Simulation summary

crystal & space group & functional & ΔE$_f$ [eV per atom] \\
\hline
Tl2Ag2ThTe4 & C2/m & r2SCAN+rVV10 & -0.67 \\
Ca$_2$Cl$_2$CuO$_{10}$Se$_4$ & P$\bar{1}$ & r2SCAN+U & -1.51 \\
Co$_2$NiZr$_2$ & C2/c & r²SCAN & -0.19 \\
As$_2$Ca$_3$Rh$_2$ & Pbcm & r²SCAN & -1.04 \\
Al$_7$La$_2$Mg & P$\bar{4}$m2 & r²SCAN & -0.37 \\
Au$_6$PdSn & Amm2 & r²SCAN & -0.07 \\
IrPS & P2$_1$/c & r²SCAN & -0.84 \\
AlV$_5$W$_2$ & I4/mmm & r²SCAN & -0.14 \\